Computed values

[r2SCAN+U+rVV10] Mo2O2BrCl5 [P21]: modulus of elasticity in shear = 12 GPa, E-modulus = 30 GPa
[r2SCAN meta-GGA] YThCo2Sn2 [P4/nmm]: spin-spiral stabilization energy relative to the most stable collinear configuration = 0.0 meV per magnetic atom, magnitude of the spin-spiral wave vector q = 0 ° per nm, deviation from collinearity of the nearest mutually rotated spins in the spin spiral = 0.00 °